## ScYAlN3 in P3m1
MS2 results
electron effective mass: 0.30 electron masses

## Ge1 Hf2 O8 Si1 in I-4, +2% biaxial strain in the (100) plane
GGA-PBEsol results
electron effective mass: 1.11 electron masses

## Br6 Cd1 Ge2 in P-3m1
GLLB-SC results
electron effective mass: 0.42 electron masses

## Ca1 O6 Sr1 Zr2 in P4/mmm
optB88-vdW results
electron effective mass: 0.52 electron masses

## Ca1 Ga1 Ge1 H1 in P3m1, -1% biaxial strain in the (0001) plane
r²SCAN results
remark: doubtful
electron effective mass: 0.29 electron masses

## Al3 In1 N4 in I4/mmm, +2.4% uniaxial strain along [001]
GGA-PBEsol results
remark: doubtful: differences from other cells or methods may come from unequal k-meshes, smearings or other settings
electron effective mass: 0.34 electron masses

## Ga2 In1 N3 in R3
mBJ results
electron effective mass: 0.19 electron masses

## PbMg3S4 in R3m
r²SCAN results
electron effective mass: 0.83 electron masses

## Pb4Zr2Sb2O13 in Imm2
GGA-PBEsol results
electron effective mass: 0.36 electron masses

## Sb2AsPO8 in C2
GGA-PBEsol results
electron effective mass: 0.98 electron masses

## Y2O3 (yttrium oxide) in P2_1/m, +0.75% biaxial strain in the (010) plane
r²SCAN results
electron effective mass: 0.98 electron masses

## Ge2 Sc2 Te5 in P-3m1
r²SCAN results
remark: doubtful
electron effective mass: 0.58 electron masses